Calculated properties

## CaMnC₂O₆ [R3̄, no. 148], point defect Ag_Ca, 1 in 4
PBEsol+DMFT results
highest long-lived on-site d-electron moment in the paramagnetic (PM) phase: 4.844 Bohr magnetons
max. d-shell μ_inst: 4.859 Bohr magnetons

## iron aluminum germanide Fe₄Al₃Ge [P4/mmm, no. 123], point defect Zn_Al (site 2 of 2), 1 in 12
PBEsol+DMFT results
highest long-lived on-site d-electron moment in the paramagnetic (PM) phase: 0.644 Bohr magnetons
max. d-shell μ_inst: 1.746 Bohr magnetons

## CoPt₃ intermetallic [Pm3̄m, no. 221], (111) facet, 6.6 Å film
PBEsol+DMFT results
highest long-lived on-site d-electron moment in the paramagnetic (PM) phase: 1.881 Bohr magnetons
max. d-shell μ_inst: 2.031 Bohr magnetons

## yttrium molybdenum oxide YMoO₃ [Pnma, no. 62], (100) facet, 5.9 Å film
PBEsol+DMFT results
remark: not the ground state; doubtful: the cell's symmetry or starting geometry may have kept it from a lower structure
highest long-lived on-site d-electron moment in the paramagnetic (PM) phase: 0.978 Bohr magnetons
max. d-shell μ_inst: 1.799 Bohr magnetons

## NbMoSi₂C₄ [P3m1, no. 156]
PBEsol+DMFT results
highest long-lived on-site d-electron moment in the paramagnetic (PM) phase: 0.207 Bohr magnetons
max. d-shell μ_inst: 1.762 Bohr magnetons

## Hf₂MnIr₂NiAl₂ [P4̄m2, no. 115]
PBEsol+DMFT results
highest long-lived on-site d-electron moment in the paramagnetic (PM) phase: 0.628 Bohr magnetons
max. d-shell μ_inst: 1.931 Bohr magnetons
quasiparticle mass enhancement 1/Z: 1.399

## MnNiZn6 [P4/mmm]
PBEsol+DMFT results
highest long-lived on-site d-electron moment in the paramagnetic (PM) phase: 2.495 Bohr magnetons
max. d-shell μ_inst: 2.852 Bohr magnetons

## Ti₃Fe₈Al intermetallic [P3m1, no. 156], point defect Al_Fe× (site 2 of 4), 36-atom cell
PBEsol+DMFT results
highest long-lived on-site d-electron moment in the paramagnetic (PM) phase: 0.910 Bohr magnetons
max. d-shell μ_inst: 1.998 Bohr magnetons